{"formula": "SrAg₅In (100) surface", "sg": "I4̄m2", "case": "t_film = 10.8 Å", "xc": "vdW-DF-C09", "remark": "doubtful: it includes the strain energy of another functional's geometry", "surface energy per unit area [J m⁻²]": 1.2}
{"formula": "Ti₆CoSe₂ (101̄0) surface", "sg": "P6̄2m", "case": "t_film = 11.9 Å", "xc": "DFT (PBEsol)", "surface energy per unit area [J m⁻²]": 1.5}